Relaxed structures from a DFT study of Be on Al's site next to a vacancy of As in AlAs (F-43m)

They can include metastable forms and reference structures, such as a clean host or a free molecule. Learned potentials proposed many of the starting structures, and made any amorphous part.

A periodic cell (Al127As127Be, charge +2), relaxed in r2SCAN:
255
Lattice="-11.3575 11.3575 11.3575 11.3575 -11.3575 11.3575 11.3575 11.3575 -11.3575" pbc="T T T"
As 7.11 7.102 -7.079
As 9.903 9.887 -7.113
Al 14.527 8.175 -6.009
Al 11.014 11.688 -6.009
Al 5.678 5.677 -5.672
Al 8.48 14.227 -5.685
Al 11.327 5.665 -5.603
Al 8.504 8.489 -5.603
As 7.102 4.264 -4.256
As 7.072 9.933 -4.254
As 4.256 18.456 -4.257
As 15.631 7.064 -4.208
As 10.002 7.163 -4.182
As 9.903 12.792 -4.208
As 7.084 15.626 -4.248
Al 5.681 2.842 -2.838
Al 11.343 2.826 -2.825
Al 17.02 2.84 -2.836
Al 8.525 5.686 -2.845
Al 14.121 5.665 -2.809
Al 5.665 8.504 -2.825
Al 8.504 11.282 -2.809
Al 2.837 11.354 -2.837
Al 5.679 14.181 -2.836
Al 2.842 17.028 -2.843
Be 11.016 8.177 -2.498
As 12.7 7.163 -1.484
As 10.002 9.861 -1.484
As 7.099 1.422 -1.42
As 12.776 1.416 -1.415
As 18.447 1.423 -1.42
As 4.26 4.26 -1.42
As 9.934 4.262 -1.416
As 15.597 4.271 -1.423
As 1.42 7.099 -1.42
As 7.101 7.095 -1.416
As 4.255 9.937 -1.415
As 1.418 12.774 -1.419
As 7.11 12.759 -1.423
As 4.262 15.609 -1.42
Al 11.357 -0.003 0.003
Al 17.025 0.005 -0.004
Al 2.839 2.841 -0.012
Al 8.517 2.84 0.001
Al 14.19 2.839 0.003
Al 19.863 2.846 -0.006
Al 5.678 5.678 0.001
Al 11.363 5.686 -0.007
Al 17.02 5.679 0
Al 2.836 8.518 0.003
Al 8.525 8.524 -0.007
Al 14.121 8.489 0.014
Al 11.327 11.282 0.014
Al 0.003 11.361 0.008
Al 5.678 11.351 0.003
Al 2.844 14.186 -0.004
Al 8.518 14.181 0
Al 5.685 17.024 -0.006
Al 2.849 19.863 -0.025
As 7.109 -1.41 1.408
As 12.776 -1.42 1.422
As 4.261 1.422 1.415
As 9.938 1.422 1.419
As 15.612 1.42 1.42
As 21.289 1.419 1.418
As 1.428 4.271 1.409
As 7.096 4.257 1.422
As 12.774 4.264 1.416
As 18.447 4.263 1.417
As -1.421 7.097 1.422
As 4.26 7.099 1.419
As 9.934 7.095 1.417
As 15.597 7.102 1.408
As 1.419 9.938 1.422
As 7.102 9.935 1.416
As 12.772 9.933 1.446
As -1.42 12.78 1.428
As 4.259 12.773 1.42
As 9.941 12.759 1.408
As 1.408 15.602 1.411
As 7.101 15.608 1.416
As 4.257 18.451 1.418
As 1.417 21.293 1.384
Al 2.827 -0.012 2.78
Al 8.53 0 2.838
Al 14.192 0.001 2.84
Al 19.837 0.006 2.81
Al 5.68 2.841 2.838
Al 11.356 2.842 2.837
Al 17.026 2.844 2.835
Al -0.017 2.877 2.802
Al 2.839 5.691 2.838
Al 8.517 5.678 2.839
Al 14.19 5.677 2.84
Al -0.003 8.524 2.838
Al 5.681 8.517 2.837
Al 2.84 11.354 2.84
Al 8.515 11.351 2.84
Al 5.683 14.187 2.835
Al 2.845 16.998 2.81
Al 0.01 19.887 2.791
Al 17.037 -2.842 2.855
Al 11.343 8.504 2.853
Al -2.835 11.362 2.85
Al -0.003 14.198 2.855
Al -2.839 17.037 2.856
As 4.282 -1.381 4.236
As 1.458 1.443 4.236
As 1.368 18.422 4.244
As 12.775 -4.259 4.262
As 9.944 -1.42 4.257
As 15.611 -1.421 4.26
As 7.102 1.422 4.257
As 12.775 1.422 4.257
As 18.448 1.419 4.261
As -1.426 4.262 4.26
As 4.261 4.264 4.257
As 9.938 4.26 4.258
As 15.612 4.259 4.259
As 1.419 7.105 4.257
As 7.099 7.099 4.258
As 12.776 7.094 4.263
As -1.421 9.937 4.262
As 4.261 9.937 4.257
As 9.933 9.937 4.263
As -4.26 12.778 4.263
As 1.418 12.772 4.26
As 7.098 12.773 4.259
As -1.416 15.629 4.278
As 4.257 15.61 4.261
Al 8.543 -2.852 5.669
Al 14.195 -2.841 5.683
Al 5.738 -0.012 5.691
Al 11.363 0.001 5.678
Al 17.019 0 5.679
Al 8.53 2.841 5.679
Al 14.193 2.839 5.678
Al 2.827 2.899 5.691
Al -0.013 5.704 5.669
Al 5.68 5.691 5.679
Al 11.357 5.676 5.682
Al 17.025 5.684 5.674
Al -2.848 8.522 5.676
Al 2.84 8.524 5.678
Al 8.515 8.518 5.682
Al 14.193 8.516 5.681
Al -5.679 11.358 5.683
Al -0.003 11.356 5.683
Al 5.678 11.354 5.678
Al 11.355 11.354 5.681
Al -2.842 14.197 5.686
Al 2.839 14.18 5.679
Al 8.522 14.186 5.674
Al 5.708 16.998 5.673
As 12.776 -7.1 7.099
As 9.944 -4.266 7.1
As 15.612 -4.263 7.1
As 7.134 -1.422 7.101
As 12.776 -1.42 7.099
As 4.282 1.443 7.06
As 9.944 1.422 7.099
As 15.611 1.419 7.1
As 1.417 4.296 7.101
As 7.109 4.271 7.09
As 12.776 4.257 7.099
As -1.427 7.105 7.1
As 4.261 7.105 7.099
As 9.938 7.099 7.098
As -4.261 9.938 7.099
As 1.419 9.938 7.099
As 7.096 9.938 7.099
As -7.096 12.78 7.1
As -1.424 12.773 7.1
As 4.258 12.772 7.1
As 9.937 12.774 7.1
As 1.415 15.59 7.103
As 7.107 15.602 7.11
Al 8.523 -5.679 8.519
Al 14.194 -5.681 8.519
Al 5.727 -2.828 8.507
Al 11.361 -2.839 8.518
Al 8.543 0.01 8.531
Al 11.363 2.841 8.521
Al 0.01 2.888 8.507
Al 5.716 2.877 8.535
Al -2.841 5.684 8.519
Al 2.849 5.704 8.531
Al 8.526 5.687 8.524
Al -5.677 8.515 8.513
Al 0 8.522 8.518
Al 5.68 8.524 8.521
Al 11.358 8.519 8.514
Al -2.842 11.355 8.519
Al 2.835 11.356 8.52
Al 8.51 11.361 8.515
Al 3.169 0.33 8.862
As 9.936 -7.1 9.939
As 7.097 -4.263 9.942
As 9.943 -1.421 9.945
As 7.1 1.419 9.944
As -1.424 4.258 9.942
As 4.257 4.262 9.944
As 9.936 4.257 9.939
As -4.261 7.098 9.939
As 1.418 7.105 9.945
As 7.096 7.097 9.939
As 12.776 7.092 9.932
As -7.096 9.938 9.932
As -1.419 9.939 9.937
As 4.256 9.937 9.939
As 9.931 9.937 9.932
As 4.274 -1.471 9.973
As 1.368 1.435 9.973
Al 11.352 -5.671 11.35
Al -2.832 8.513 11.35
Al -5.678 11.357 11.346
Al 11.344 11.368 11.333
Al 8.523 -2.839 11.359
Al 5.708 0.006 11.396
Al 8.524 2.846 11.37
Al 2.845 2.869 11.396
Al -0.001 5.684 11.359
Al 5.685 5.685 11.37
Al 11.357 5.678 11.352
Al 2.842 8.522 11.366
Al 8.517 8.518 11.352
As 7.107 -1.431 12.792
As 4.257 1.419 12.784
As 1.408 4.268 12.792
As 7.101 4.263 12.786
As -1.422 7.098 12.779
As 4.262 7.099 12.785
As 9.934 7.095 12.779
As 7.084 9.927 12.768
Al 8.506 -5.672 14.191
Al 5.663 -2.842 14.196
Al 2.839 0 14.214
Al -0.003 2.824 14.196
Al 5.683 2.844 14.207
Al -2.834 5.667 14.191
Al 2.844 5.684 14.208
Al -5.641 8.502 14.159
Al 0.005 8.515 14.195
As 7.09 -4.259 15.614
As 4.258 -1.421 15.622
As 1.418 1.419 15.622
As -1.42 4.251 15.614
As 4.259 4.259 15.621
As -4.257 7.093 15.618
Al 2.84 2.839 17.04
Al 0.003 5.671 17.033
As 1.419 -1.42 18.457
Al 2.84 0.001 19.87
Al -0.003 2.841 19.87
As 1.419 1.422 21.289

A periodic cell (Al127As127Be, charge -1, net moment 1 μB), relaxed in r2SCAN:
255
Lattice="-11.3575 11.3575 11.3575 11.3575 -11.3575 11.3575 11.3575 11.3575 -11.3575" pbc="T T T"
Al 11.434 8.609 -8.531
Al 8.518 11.363 -8.52
As 7.102 7.101 -7.1
As 12.781 7.116 -7.106
As 9.942 9.946 -7.101
As 7.096 12.777 -7.092
Al 5.684 5.676 -5.677
Al 11.36 5.692 -5.685
Al 8.524 8.521 -5.682
Al 5.679 11.355 -5.671
As 12.777 4.265 -4.263
As 18.453 4.258 -4.26
As 4.259 7.087 -4.253
As 9.935 7.098 -4.257
As 7.097 9.929 -4.252
As 4.258 12.78 -4.254
As 9.934 12.778 -4.253
As 7.086 4.255 -4.245
Al 5.644 2.845 -2.815
Al 11.358 2.842 -2.84
Al 2.852 5.653 -2.825
Al 8.514 5.674 -2.834
Al 14.196 5.682 -2.839
Al 5.681 8.499 -2.828
Al 11.356 8.52 -2.84
Al 2.842 11.355 -2.833
Al 8.515 11.354 -2.835
Al 5.678 14.203 -2.836
Al 2.836 17.066 -2.826
As 7.102 1.435 -1.429
As 1.475 1.505 -1.363
As 4.18 4.184 -1.363
As 9.941 4.259 -1.417
As 15.615 4.257 -1.419
As 1.419 7.086 -1.419
As 7.073 7.057 -1.401
As 12.774 7.099 -1.416
As 4.26 9.93 -1.415
As 9.925 9.923 -1.413
As 7.094 12.777 -1.416
As 4.256 15.627 -1.419
As 1.446 18.506 -1.393
Be 2.524 3.146 -0.314
Al 11.351 0.006 0.004
Al 0.056 0.052 0.015
Al 14.194 2.838 0.002
Al 19.874 2.838 -0.002
Al 8.491 2.856 -0.002
Al 5.645 5.601 0.013
Al 0.014 5.653 0.013
Al 11.351 5.677 0.003
Al 17.034 5.675 0.006
Al 2.842 8.499 0.003
Al 8.501 8.487 0.002
Al 14.193 8.519 0.002
Al 11.349 11.348 0
Al 0.006 11.355 0.004
Al 5.678 11.351 0.004
Al 2.834 14.202 -0.005
Al 0.013 17.066 -0.003
Al 5.7 0.267 0.247
As 1.475 4.184 1.341
As 7.103 -1.409 1.431
As 12.78 -1.417 1.418
As 9.922 1.416 1.417
As 15.618 1.418 1.422
As 21.289 1.423 1.42
As 6.947 4.089 1.447
As 12.775 4.257 1.425
As 18.453 4.257 1.425
As 9.889 7.044 1.432
As -1.415 7.087 1.42
As 4.254 7.075 1.416
As 15.612 7.098 1.423
As 1.423 9.93 1.421
As 7.095 9.926 1.422
As 12.758 9.92 1.426
As -1.416 12.78 1.419
As 4.255 12.778 1.417
As 9.932 12.773 1.419
As 1.42 15.627 1.418
As -1.374 18.508 1.428
As 1.549 -1.261 1.475
Al 5.374 2.263 2.529
Al 17.038 -2.839 2.838
Al 14.196 0.001 2.845
Al 0.023 2.845 2.806
Al 11.344 2.829 2.834
Al 2.851 5.6 2.805
Al 8.418 5.574 2.802
Al -2.839 5.676 2.846
Al 14.191 5.681 2.849
Al 0.01 8.499 2.842
Al 5.67 8.493 2.832
Al 11.326 8.486 2.838
Al 8.516 11.348 2.841
Al -2.832 11.355 2.84
Al 2.842 11.351 2.839
Al 0.002 14.203 2.839
Al 5.676 14.199 2.838
Al -2.811 17.066 2.835
Al 2.844 17.053 2.833
Al 5.69 -2.825 2.851
Al 8.529 -0.027 2.861
Al 3.081 0.262 2.861
Al 17.033 2.844 2.85
As 4.286 4.087 4.106
As 7.038 1.374 4.199
As 9.912 4.244 4.245
As -1.407 4.255 4.247
As 1.438 7.057 4.234
As 7.081 7.059 4.243
As 7.104 -4.257 4.265
As 4.269 -1.409 4.264
As 9.961 -1.433 4.273
As 15.617 -1.423 4.263
As 1.409 1.435 4.263
As 12.778 1.425 4.264
As 15.619 4.276 4.278
As -4.261 7.101 4.264
As 12.771 7.1 4.271
As -1.414 9.929 4.259
As 4.261 9.926 4.256
As 9.933 9.925 4.265
As -4.254 12.777 4.258
As 1.422 12.777 4.255
As 7.096 12.774 4.257
As -1.42 15.623 4.261
As 4.258 15.623 4.256
Al 8.46 2.814 5.621
Al 5.64 5.573 5.577
Al 5.678 -5.674 5.68
Al 2.841 -2.825 5.672
Al 8.527 -2.843 5.688
Al 14.199 -2.846 5.686
Al 0.001 0.009 5.673
Al 5.699 -0.026 5.689
Al 11.362 0 5.687
Al -2.832 2.844 5.675
Al 14.194 2.849 5.687
Al 2.838 2.856 5.651
Al -5.684 5.709 5.709
Al 0.005 5.674 5.675
Al 11.336 5.67 5.67
Al -2.844 8.521 5.686
Al 2.841 8.487 5.662
Al 8.504 8.488 5.665
Al 5.679 11.348 5.677
Al 11.361 11.348 5.689
Al -5.681 11.363 5.68
Al 0.004 11.354 5.676
Al -2.844 14.202 5.687
Al 2.84 14.2 5.675
Al 8.518 14.194 5.679
As 4.27 7.043 7.049
As 4.257 -4.253 7.099
As 9.942 -4.266 7.104
As 1.416 -1.415 7.098
As 7.112 -1.433 7.121
As 12.781 -1.422 7.105
As 4.256 1.416 7.084
As 9.913 1.425 7.074
As 7.083 4.244 7.073
As -4.258 4.265 7.099
As 1.423 4.259 7.102
As 12.774 4.275 7.104
As -1.418 7.098 7.096
As 9.94 7.101 7.101
As -7.09 7.151 7.146
As -4.262 9.947 7.104
As 1.426 9.922 7.086
As 7.103 9.925 7.094
As -1.414 12.778 7.095
As 4.258 12.773 7.093
As 9.938 12.774 7.1
Al 8.518 -5.684 8.521
Al 5.679 -2.844 8.528
Al 11.363 -2.847 8.525
Al 2.842 0.006 8.512
Al 8.525 0 8.523
Al -0.001 2.842 8.518
Al 5.672 2.829 8.505
Al 11.342 2.843 8.504
Al -2.847 5.692 8.521
Al 2.842 5.677 8.512
Al 8.508 5.67 8.497
Al -0.001 8.52 8.517
Al 5.676 8.485 8.487
Al 11.365 8.531 8.526
Al 2.839 11.348 8.511
Al 8.527 11.348 8.523
Al -2.846 11.367 8.521
Al 5.677 14.193 8.516
Al -5.693 8.611 8.597
Al -8.503 11.41 8.576
As 9.935 -7.101 9.935
As 7.098 -4.265 9.945
As 4.257 -1.417 9.941
As 9.944 -1.422 9.942
As 1.415 1.415 9.941
As 7.102 1.425 9.939
As 12.769 1.423 9.93
As -1.425 4.265 9.938
As 4.264 4.257 9.936
As 9.943 4.275 9.935
As -4.267 7.117 9.942
As 1.423 7.099 9.935
As 7.11 7.1 9.932
As -1.42 9.942 9.935
As 4.264 9.92 9.919
As 1.422 12.773 9.934
As 7.097 12.772 9.934
As 9.973 9.965 9.958
As -7.044 10.099 10.071
Al 5.677 11.349 11.35
Al 8.524 -2.846 11.36
Al 5.683 0.001 11.357
Al -2.843 2.842 11.359
Al 2.841 2.838 11.355
Al 8.525 2.849 11.355
Al -5.685 5.696 11.363
Al -0.001 5.682 11.358
Al 5.687 5.681 11.353
Al -2.847 8.533 11.36
Al 2.84 8.519 11.354
Al 8.538 8.532 11.351
Al -8.491 8.609 11.385
As 7.102 -1.423 12.779
As 4.26 1.418 12.779
As -4.263 4.266 12.776
As 1.419 4.257 12.776
As 7.116 4.275 12.78
As -7.097 7.123 12.78
As -1.42 7.105 12.776
As 4.262 7.098 12.774
As 7.1 9.937 12.773
Al 5.676 -2.839 14.2
Al 2.831 -0.008 14.196
Al -0.003 2.835 14.196
Al 5.689 2.844 14.194
Al -2.839 5.683 14.197
Al 2.845 5.675 14.195
Al 0.01 8.513 14.198
As 4.255 -1.42 15.619
As 1.415 1.414 15.616
As -1.421 4.258 15.615
As 4.263 4.256 15.615
As 1.426 7.092 15.617
Al 2.837 2.837 17.036
Al 0.003 5.674 17.037
Al 2.833 -2.825 17.057
As 1.439 -1.392 18.492
As 4.258 1.423 18.451
As 1.416 4.256 18.454
Al 0.009 2.827 19.885
